mBEEF predicts that Zr2HfYN [No. 123] has a density of states N(E) averaged over approximately E_F ± 0.2 eV of 0.945 states/eV per atom.
DFT (LDA) gives In2Ru2LaC [No. 123] a density of states N(E) averaged over approximately E_F ± 0.2 eV of 0.557 states/eV per atom.
HISS+SOC gives ordered Ta3Te1.5S0.5 [No. 38] (-2% uniaxial strain along [010]) a density of states N(E) averaged over approximately E_F ± 0.2 eV of 0.421 states/eV per atom.
r²SCAN-L gives Ca4TeSI2 [No. 10] (on the lattice of Ba4TeSI2) a density of states N(E) averaged over approximately E_F ± 0.2 eV of 0.560 states/eV per atom.
optB88-vdW predicts that WNi4 [I4/m] (+1% uniaxial strain along [100]) has a density of states N(E) averaged over approximately E_F ± 0.2 eV of 0.905 states/eV per atom.
HSE12 predicts that AlTi2O [No. 194] has a density of states N(E) averaged over approximately E_F ± 0.2 eV of 0.418 states/eV per atom.
DFT-r2SCAN gives Cu3Al5 [Fmm2] a density of states N(E) averaged over approximately E_F ± 0.2 eV of 0.306 states/eV per atom.
DFT-HSE06 predicts that AlIn2NSb2 [No. 156] has a density of states N(E) averaged over approximately E_F ± 0.2 eV of 0.115 states/eV per atom.
DFT-PBEsol gives CuPt5 [No. 123] a density of states N(E) averaged over approximately E_F ± 0.2 eV of 1.482 states/eV per atom, an isotropically averaged Drude plasma energy of 6.742 eV, a Drude plasma frequency for light polarized in the basal plane of 7.153 eV, a Drude plasma energy ħω_p along the c axis of 5.833 eV, a direction-averaged ρλ of 5.064 10⁻¹⁶ Ω m² and a ρ_0λ within the basal plane of 4.471 10⁻¹⁶ Ω m².
AM05 gives Ba2SbBr [No. 123] a density of states N(E) averaged over approximately E_F ± 0.2 eV of 0.041 states/eV per atom, a shear modulus (VRH average) of 16.18 GPa, an isotropic Young's modulus in the Voigt–Reuss–Hill (VRH) scheme of 40.78 GPa, a stiffness matrix element C11 of 46.18 GPa, a stiffness matrix element C12 of 25.70 GPa and a stiffness matrix element C13 of 4.96 GPa.
DFT-PBEsol predicts that Ga2SbN2As [No. 156] has a density of states N(E) averaged over approximately E_F ± 0.2 eV of 0.151 states/eV per atom, a shear modulus (VRH average) of 34.93 GPa, an isotropic Young's modulus in the Voigt–Reuss–Hill (VRH) scheme of 92.75 GPa, a stiffness matrix element C11 of 146.0 GPa, a stiffness matrix element C12 of 101.3 GPa and a stiffness matrix element C13 of 41.56 GPa.
HISS gives La6As3P [Cm] (+1.5% uniaxial strain along [100]) a density of states N(E) averaged over approximately E_F ± 0.2 eV of 0.430 states/eV per atom, a strain energy of 1.371 meV atom⁻¹ and a tension-positive uniaxial stress of 0.854 GPa.
DFT-r2SCAN gives SrIn4Bi2 [C2/m] a density of states N(E) averaged over approximately E_F ± 0.2 eV of 0.487 states/eV per atom.
MS2 gives VWS3Se [No. 156] (+1% biaxial strain in the (0001) plane) a density of states N(E) averaged over approximately E_F ± 0.2 eV of 0.246 states/eV per atom, a spin polarisation of the electronic states near the Fermi level of -58.84 % and a maximum site-projected spin moment of 0.947 μB.
vdW-DF3-opt2 gives Ge2Sb2O [No. 36] (remark: doubtful: it relaxed to a cell whose proportions differ from the given one's by over 8%) a density of states N(E) averaged over approximately E_F ± 0.2 eV of 0.195 states/eV per atom.
HISS gives Pt2Se3Te [P3m1] (+2% uniaxial strain along [1-100]) a density of states N(E) averaged over approximately E_F ± 0.2 eV of 0.142 states/eV per atom.